gaseous SbMe2(NEt2), name: (diethylamido)dimethylantimony
functional: G0W0@ωB97X-D3(BJ)//ωB97X-D3(BJ)
remark: not checked against measurements
electron binding energy of occupied level 8, numbered downward from the highest with degenerate levels taken together: 13.8 eV
electron binding energy of occupied level 9, numbered downward from the highest with degenerate levels taken together: 14.0 eV
electron binding energy of occupied level 10, numbered downward from the highest with degenerate levels taken together: 14.3 eV
electron binding energy of occupied level 11, numbered downward from the highest with degenerate levels taken together: 14.7 eV
electron binding energy of occupied level 12, numbered downward from the highest with degenerate levels taken together: 15.5 eV
electron binding energy of occupied level 13, numbered downward from the highest with degenerate levels taken together: 15.8 eV

gaseous SnH(OMe), name: hydrido(methoxo)tin
functional: G0W0@ωB97X-D3(BJ)//ωB97X-D3(BJ)
remark: not checked against measurements
electron binding energy of occupied level 8, numbered downward from the highest with degenerate levels taken together: 29.9 eV

gaseous EtC≡CEt, name: 3-hexyne
functional: G0W0@ωB97X-D3(BJ)//ωB97X-D3(BJ)
remark: not checked against measurements
electron binding energy of occupied level 8, numbered downward from the highest with degenerate levels taken together: 20.5 eV
electron binding energy of occupied level 9, numbered downward from the highest with degenerate levels taken together: 21.3 eV
electron binding energy of occupied level 10, numbered downward from the highest with degenerate levels taken together: 22.9 eV
electron binding energy of occupied level 11, numbered downward from the highest with degenerate levels taken together: 25.1 eV

gaseous AlCl3(NHMe2), name: trichloro(dimethylamine)aluminium
functional: G0W0@ωB97X-D3(BJ)//ωB97X-D3(BJ)
remark: not checked against measurements
electron binding energy of occupied level 8, numbered downward from the highest with degenerate levels taken together: 14.8 eV
electron binding energy of occupied level 9, numbered downward from the highest with degenerate levels taken together: 15.0 eV
electron binding energy of occupied level 10, numbered downward from the highest with degenerate levels taken together: 15.5 eV
electron binding energy of occupied level 11, numbered downward from the highest with degenerate levels taken together: 16.9 eV
electron binding energy of occupied level 12, numbered downward from the highest with degenerate levels taken together: 17.8 eV
electron binding energy of occupied level 13, numbered downward from the highest with degenerate levels taken together: 18.8 eV

gaseous ZnEt2(OMe2), name: (dimethyl ether)diethylzinc
functional: G0W0@ωB97X-D3(BJ)//ωB97X-D3(BJ)
remark: not checked against measurements
electron binding energy of occupied level 8, numbered downward from the highest with degenerate levels taken together: 13.9 eV
electron binding energy of occupied level 9, numbered downward from the highest with degenerate levels taken together: 13.9 eV
electron binding energy of occupied level 10, numbered downward from the highest with degenerate levels taken together: 14.0 eV
electron binding energy of occupied level 11, numbered downward from the highest with degenerate levels taken together: 14.4 eV
electron binding energy of occupied level 12, numbered downward from the highest with degenerate levels taken together: 14.5 eV
electron binding energy of occupied level 13, numbered downward from the highest with degenerate levels taken together: 14.8 eV

gaseous GaMe2(OiPr), name: isopropoxodimethylgallium
functional: G0W0@ωB97X-D3(BJ)//ωB97X-D3(BJ)
remark: not checked against measurements
electron binding energy of occupied level 8, numbered downward from the highest with degenerate levels taken together: 13.8 eV
electron binding energy of occupied level 9, numbered downward from the highest with degenerate levels taken together: 14.1 eV
electron binding energy of occupied level 10, numbered downward from the highest with degenerate levels taken together: 14.7 eV
electron binding energy of occupied level 11, numbered downward from the highest with degenerate levels taken together: 15.2 eV
electron binding energy of occupied level 12, numbered downward from the highest with degenerate levels taken together: 16.3 eV
electron binding energy of occupied level 13, numbered downward from the highest with degenerate levels taken together: 18.9 eV

gaseous Ga(C5Me5), name: (pentamethylcyclopentadienyl)gallium
functional: G0W0@ωB97X-D3(BJ)//ωB97X-D3(BJ)
remark: not checked against measurements
electron binding energy of occupied level 8, numbered downward from the highest with degenerate levels taken together: 14.5 eV
electron binding energy of occupied level 9, numbered downward from the highest with degenerate levels taken together: 14.6 eV
electron binding energy of occupied level 10, numbered downward from the highest with degenerate levels taken together: 15.2 eV
electron binding energy of occupied level 11, numbered downward from the highest with degenerate levels taken together: 15.3 eV
electron binding energy of occupied level 12, numbered downward from the highest with degenerate levels taken together: 16.8 eV
electron binding energy of occupied level 13, numbered downward from the highest with degenerate levels taken together: 19.8 eV